Calculated properties

At the r²SCAN level, zinc blende Al0.75Sc0.25N doped with 16.7% Ga on the cation sites (zero pressure, one Al28Sc12Ga8N48 SQS) shows an a lattice parameter of 4.517 Å.
According to PBEsol ΔSCF on r2SCAN+rVV10 geometries, a C atom (bonded to 2 H and 2 C; one of 2 alike) of intact adsorbed BuSH on hydroxylated monoclinic HfO2(-111), with 2.3 terminal OH and 2.3 bridging OH per nm² (coverage 0.76 per nm²) (remark: not checked against measurements) has a core-level C 1s binding-energy shift (relative to C bonded to 2 H and 2 C in gaseous BuSH, 1.52 and 1.53 Å from its heavy neighbours) of -0.88 eV.
According to PBE0-D3(BJ)//ωB97X-D3(BJ), the gas-phase dissociative ionization e⁻ + SiEtCl2 → SiCl2⁺ + C2H5 + 2 e⁻ (remark: not checked against measurements) has a thermochemical onset at 0 K of 11.46 eV.
At the rev-vdW-DF2 level, the surface reaction CCHCHCHC(C)CHC_ads → CCHC(C)CHCHCC_ads + H_ads on Ru(0001) with 3.9 × 10¹⁴ cm⁻² of preadsorbed O (1.02 nm² of surface per periodic cell) (remark: not checked against measurements; the layer rearranges into a higher form than its reference, and a lower one may exist) shows a ΔE of reaction with adsorbates at infinite separation of 0.99 eV.